PBEsol ΔSCF on r²SCAN+rVV10 geometries gives a surface Si atom (bonded to 3 N, and to F of the adsorbate; 1.7 Å below the adsorbate-free surface's top heavy atom) beside reacted CF4 (split into CF2 (on N) and 2 × F (on Si)) on pristine β-Si$_3$N$_4$(0001) (coverage 0.67 per nm²) (remark: its lab check passed, but had no case like this; the surface is metastable, as it has a lower form; other products may be lower) a Si 2p3/2 binding energy (referenced to the vacuum level of the adsorbate-free surface, calibrated to one measured line) of 107.22 eV and a ΔBE(Si 2p3/2) vs. the substrate peak of 0.49 eV.
PBEsol ΔSCF on r²SCAN+rVV10 geometries predicts that a Si atom (in H8NSi3; bonded to 2 H and N, and to O of the surface; Si-N 1.80 Å, Si-surface O 1.60 Å) of reacted trisilylamine (split into H8NSi3 (on O and Zn) and H (on Zn)) on hydroxylated wurtzite ZnO(0001) (5.6 bridging OH/nm²) (coverage 0.92 per nm²) (remark: its lab check passed, but had no case like this; the slab has an unscreened polarization field; the slab's own field lowers the top's lines by roughly 0.2 eV against the substrate's; other products may be lower) has a Si 2p3/2 binding energy (referenced to the vacuum level of the adsorbate-free surface, calibrated to one measured line) of 104.40 eV.
HSE06 ΔSCF on r²SCAN+rVV10 geometries predicts that a surface Si atom (bonded to 3 Si, and to C of the adsorbate; 0.1 Å above the adsorbate-free surface's top heavy atom) beside reacted CO (inserted into a surface Si-Si bond) on bare Si(111), with adatoms and rest atoms (2×2) (coverage 0.65 per nm²) (remark: the real surface's full reconstruction is left out; other products may be lower) has a Si 2p3/2 binding energy (referenced to the vacuum level of the adsorbate-free surface, calibrated to one measured line) of 104.70 eV and a ΔBE(Si 2p3/2) vs. the substrate peak of 0.59 eV.